* NbNaK2O4 in No. 82: MACE-MPA-0 (machine-learned potential) c44 19.83 GPa, Voigt-Reuss-Hill Poisson ratio ν_VRH 0.330, speed of sound (longitudinal, polycrystalline) 4.304 km/s, polycrystalline transverse sound velocity 2.167 km/s, θ_D^el 266.2 K
* thallium bismuth sulfide (TlBiS2) in No. 160: DFT-PBEsol lowest optical phonon frequency at Γ (imaginary shown as negative) 41.55 1/cm
* YInSc2Te2 in P4mm: DFT-HSE06 N(E) within ~0.2 eV of E_F 0.654 states/eV per atom
* TaV2N3 in P4/mmm: DFT-HSE06 bulk modulus 302 GPa
* Ba2N2Cl in C2/c: DFT-r2SCAN theoretical density 4.747 g/cm^3, average distance from each atom to its closest neighbor 2.186 Å, lattice parameter a 15.56 Å, unit-cell parameter b 4.337 Å, length of lattice vector c 7.153 Å, β (conventional cell) 101.4 degrees
* Cd5Pt in No. 189, in the PtAg5 lattice: DFT-HSE06 N(E) within ~0.2 eV of E_F 0.227 states/eV per atom
* Zn2Cd6Se5Te3 in No. 156: DFT-PBEsol arithmetic mean of the Voigt and Reuss shear moduli 15.58 GPa, VRH Young's modulus 42.23 GPa, c11 68.95 GPa, c12 39.49 GPa, c13 34.22 GPa, c33 86.16 GPa
* SnSrCs2Cl6 in No. 225: DFT-HSE06 formation energy per atom -1.94 eV per atom
* ThLi2GeSe2S2 in No. 10: PET-MAD-S 1.6 (machine-learned potential) V/N 22.2 A^3/atom
* Al3GaRh4 in No. 123: MACE-MPA-0 (machine-learned potential) (remark: without LO-TO splitting) ω_max(Γ) 345 1/cm
* GaGe in No. 129: HSE12s (remark: doubtful) mean Fermi speed 12.27 10⁵ m/s
* AlZnPdRh in No. 99, uniaxial [110] strain of +1.5%: DFT-PBEsol (remark: without LO-TO splitting) ω_max(Γ) 328 1/cm
* Ni2PtCoGeSi in No. 99: DFT-HSE06 theoretical band-gap energy 0.00 eV
* Zn6Te5S in No. 8, ε_biax = +2% in the (001) plane: r2SCAN+D3(BJ) maximum first-shell bond length around tellurium 2.823 Å, strain perpendicular to the (001) plane -1.376 %
* Pt8Ag in I4/mmm: DFT-HSE06 N(E) within ~0.4 eV of E_F 0.859 states/eV per atom
* Al3NiTa2 in No. 194, P = 10 GPa: SOGGA theoretical band-gap energy 0.00 eV
* Al5AgTi4 in No. 123: PET-OMat-S (machine-learned potential) lowest optical phonon frequency at Γ (imaginary shown as negative) 59.77 1/cm
* MnCd2Te3 in No. 186: PBEsol+DMFT (remark: not the ground state) max. long-lived d moment (PM state) 4.844 μB, largest instantaneous d-shell moment m_inst 4.860 μB
* AgNi3 in No. 221: SevenNet-0 (machine-learned potential) formation energy per atom 0.23 eV per atom
* BiYNa2Te3Se in No. 6: DFT-r2SCAN lowest optical phonon frequency at Γ (imaginary shown as negative) 46.16 1/cm, average high-frequency dielectric constant 8.196, orientationally averaged refractive index in the long-wavelength limit 2.863
* high-pressure clinoenstatite (magnesium metasilicate), ε_biax = -0.75% in the (001) plane: DFT-HSE06 theoretical smallest valence-to-conduction band gap at the same k-point 6.828 eV, strain energy per atom 0.778 meV per atom, ⟨σ_∥⟩ (tension positive) -1.631 GPa [lab value: unstrained MgSiO3 (enstatite, Pbca): band gap 8.8 eV (300 K, normal-incidence specular reflectance)]
* InAlPAs in R3m, +2% biaxial strain in the (0001) plane: GFN1-xTB (tight binding) strain energy per atom 6.801 meV per atom, ⟨σ_∥⟩ (tension positive) 2.284 GPa
* CuInBr4 in I-4: PET-OMAD-S+D3(BJ) (machine-learned potential) arithmetic mean of the Voigt and Reuss shear moduli 8.75 GPa, VRH Young's modulus 22.56 GPa, c11 23.50 GPa, c12 14.45 GPa, c13 14.99 GPa, c33 24.53 GPa
* Cd3Pd2Mg in No. 191: HSEsol (remark: without LO-TO splitting) ω_max(Γ) 248 1/cm